Computed values

According to DFT-PBEsol, InGaAl2O6 [Cm, #8] (-3% biaxial strain in the (010) plane) has a largest Ga–ligand distance in the first coordination shell of 2.097 Å and an out-of-plane strain ε_⊥ for the (010) orientation of 2.084 %.